| Compound | Symmetry | System | Method | Remark | Result | experimental value |
|---|---|---|---|---|---|---|
| MgTl2SnTe4 | I-42m | - | HSE06 | - | computed largest eigenvalue gap in the neighborhood of the Fermi level 1.117 eV; computed E_gap (HOMO-LUMO) 1.117 eV | - |
| MgPt2Al | I4/mmm | neutral Al vacancy, 32-atom cell, from the pure elements | r²SCAN | - | formation energy E_f 1.83 eV | - |
| ordered In0.25Al0.75As0.75Sb0.25 | R3m | - | PBEsol | - | lowest zone-center optical phonon frequency (negative if imaginary) 41.65 cm⁻¹ | - |
| ordered Hf0.5Ti0.25Zr0.25O2 | I-4 | neutral Hf antisite on the Zr site, 48 atoms per supercell | PBEsol | - | computed largest eigenvalue gap in the neighborhood of the Fermi level 3.447 eV; computed E_gap (HOMO-LUMO) 3.447 eV | - |
| baddeleyite-type titanium dioxide | - | Ti-site As, 25% As doping | HSE06 | - | computed largest eigenvalue gap in the neighborhood of the Fermi level 2.397 eV; computed E_gap (HOMO-LUMO) 0.000 eV | undoped TiO2 (phase not stated): band gap 3.03 eV (300 K) |
| Ta2Pt9Ni | P4/mmm | neutral Ta vacancy, 24 atoms per supercell | r²SCAN | - | mean radial displacement of the defect's first coordination shell (positive outward) -0.009 Å; maximum change in position of a host atom 0.147 Å | - |
| Na2Li2NpO5 (0 1 0) surface | Cm | 4.5 Å thick | PBEsol | - | maximum atom-resolved spin moment 0.904 μ_B | - |
| ordered Ga0.4Al0.6P0.2Sb0.6As0.2 | C2 | - | TASK | - | computed band gap 1.33 eV | - |
| Sn5Ge6Si5 | P3m1 | neutral Ge vacancy (site 1 of 6), 64-atom cell, from the pure elements | r²SCAN | - | formation energy E_f 3.38 eV | - |
| La4SnSb2 | I-42d | Sn-site In, substitution level 1/4 | r2SCAN+SOC | doubtful: it includes the strain energy of another functional's geometry | substitution energy 0.85 eV | - |
| Zr5CuSb3 | P63/mcm | Cu-site Li, substitution level 1/4 | HISS | - | D(E) averaged from about 0.4 eV below to about 0.4 eV above E_F 0.452 states/eV per atom | - |
| ordered Cd0.5Zn0.5S (1 0 0) surface | P-4m2 | 13.8 Å thick | LDA | doubtful: it includes the strain energy of another functional's geometry | E_surf 0.64 J m⁻² | - |
| HfPdSi (0 1 0) surface | P21/m | 5.8 Å thick | HSE06 | doubtful: it includes the strain energy of another functional's geometry | E_surf 2.38 J m⁻² | - |
| stannite CZTS | - | Zn-site Ca, substitution level 1/4 | MS-B86bl | doubtful: it includes the strain energy of another functional's geometry | substitution energy -1.91 eV | - |
| La6As2S | C2/m | - | HSE06 | - | formation energy per atom -1.26 eV atom⁻¹ | - |
| WAs2 (tungsten diarsenide) | Cmc21 | (1 1 0) face, 12.6 Å thick | PBEsol | - | E_surf 1.95 J m⁻² | - |
| ordered Mg0.25Cd0.5Hg0.25S | P3m1 | neutral Mg vacancy, 32-atom supercell, referenced to the pure elements | PBEsol | - | formation energy E_f 5.64 eV | - |
| MgCu3Zn9 | P-1 | neutral Mg antisite on the Zn site (14-fold site), 26 atoms per supercell | N12 | - | D(E) averaged from about 0.4 eV below to about 0.4 eV above E_F 0.284 states/eV per atom | - |
| AgTl2VCl6 | - | (10-10) thin film, ≈12-Å-thick layer, indices in the ordered crystal's lattice basis | HSE06 | doubtful | computed band gap 2.47 eV | - |
| BaBiS2F (1 0 0) surface | P4/nmm | 10.5 Å thick | PBEsol | - | ionisation energy 4.53 eV | - |
| Pt6Ni2Al | C2/m | - | PBEsol | - | average volume per atom 13.8 Å³ per atom | - |
| TiCrIr6 | P-6m2 | - | v2-sregTM | - | D(E) averaged from about 0.4 eV below to about 0.4 eV above E_F 0.606 states/eV per atom | - |
| CaGa4O7 | C2/c | O-site As (site 3 of 4), substitution level 1/14 | MVS | - | total magnetic moment per cell 0.999 μ_B; maximum atom-resolved spin moment 0.387 μ_B | - |
| MoTe2 (molybdenum ditelluride) | P-6m2 | 2D sheet, 2L | LDA | - | cleavage energy E_cl 0.21 J m⁻² | - |
| RbVN2 | Fd-3m | - | HSE06 | - | lattice parameter a 8.204 Å | - |
| Zr7TaC4N4 | Pm | - | r2SCAN+SOC | - | D(E) averaged from about 0.4 eV below to about 0.4 eV above E_F 0.291 states/eV per atom | - |
| Ir2CuZn5 | I4/mmm | neutral Ir antisite on the Cu site, 32-atom supercell, referenced to the pure elements | vdW-DF-C09 | doubtful: it includes the strain energy of another functional's geometry | formation energy E_f 0.05 eV | - |
| LiBa2RuO6 | Fm-3m | Li-site Ag, substitution level 1/4 | HSE06 | - | total magnetic moment per cell 5.961 μ_B; maximum atom-resolved spin moment 1.078 μ_B | - |
| ordered Sc0.5Al0.5N | P3m1 | Al-site Sn (site 1 of 2), substitution level 1/8 | PBEsol | - | substitution energy 4.17 eV | - |
| VCr2Mn3 (1 0 1) surface | P4/mmm | 8.0 Å thick | LDA | - | computed band gap 0.00 eV | - |
| LiSn2BiSe4 | P2/m | Hf substituting for Bi, 1 in 4 | r²SCAN | - | substitution energy -2.21 eV | - |
| Pt2Cu13 (1 0 0) surface | P-1 | 10.6 Å thick | SG4 | - | E_vac − E_F 4.46 eV | - |